Simulation summary

* CdO [Fm-3m], interstitial C: a hydrogen-like model (on r2SCAN's band mass) (remark: a hydrogen-like estimate) trap depth of the deepest defect level, relative to the nearest band edge 0.11 eV
* Ag2CdSnTe4 [I-42m], interstitial Zn: r2SCAN, against HSE06's band edges trap depth of the deepest defect level, relative to the nearest band edge 0.04 eV
* ordered AgInTe1.5Se0.5 [C2, no. 5], H interstitial: r2SCAN+rVV10, against HSE06's band edges trap depth of the deepest defect level, relative to the nearest band edge 0.11 eV, donor depth below E_c 0.11 eV, acceptor level above the VBM 0.84 eV, ΔE_form(H_i, q = +1) at the VBM 1.03 eV
* ordered Hg0.5Cd0.5Se [P-4m2, no. 115], H interstitial: a hydrogen-like model (on r2SCAN+rVV10's band mass) (remark: a hydrogen-like estimate) trap depth of the deepest defect level, relative to the nearest band edge 0.00 eV, donor depth below E_c 0.00 eV
* BeGeSb2 [I-42d, no. 122], H interstitial: r2SCAN+rVV10, against HSE06's band edges trap depth of the deepest defect level, relative to the nearest band edge 0.15 eV, donor depth below E_c 0.15 eV, acceptor level above the VBM 0.36 eV, ΔE_form(H_i, q = +1) at the VBM 1.70 eV
* B-diniobium pentoxide [C2/c, no. 15], Ga interstitial: r2SCAN, against HSE06's band edges trap depth of the deepest defect level, relative to the nearest band edge 0.64 eV
* Zn3TeSe2 [Cc], interstitial H: r2SCAN+rVV10, against HSE06's band edges trap depth of the deepest defect level, relative to the nearest band edge 1.02 eV, donor depth below E_c 1.02 eV, acceptor level above the VBM 1.26 eV, ΔE_form(H_i, q = +1) at the VBM 1.05 eV
* Ca3Mg9Al8Si12O48 [C2, no. 5], F interstitial: r2SCAN, against HSE06's band edges trap depth of the deepest defect level, relative to the nearest band edge 2.34 eV, acceptor level above the VBM 2.34 eV
* BaSr2O3 [P-3m1, no. 164], Cu interstitial: r2SCAN, against HSE06's band edges trap depth of the deepest defect level, relative to the nearest band edge 1.48 eV
* ordered Cd0.75Zn0.25Te [I-42m, no. 121], Na replacing Cd: a hydrogen-like model (on r2SCAN+rVV10's band mass) (remark: a hydrogen-like estimate) trap depth of the deepest defect level, relative to the nearest band edge 0.06 eV, depth of the impurity acceptor level above the top of the valence band 0.06 eV
* carbon dioxide (CO2) [P42/mnm, no. 136], N replacing O: r2SCAN+rVV10, against HSE06's band edges (remark: relaxed again to a volume 9% smaller than its try's) trap depth of the deepest defect level, relative to the nearest band edge 3.81 eV, acceptor level above the VBM 4.62 eV, classical capture barrier 11.00 eV, acceptor-related emission peak energy 4.22 eV
* Zr5Ti7O24 [Pc, no. 7], Co interstitial: r2SCAN, against HSE06's band edges trap depth of the deepest defect level, relative to the nearest band edge 2.06 eV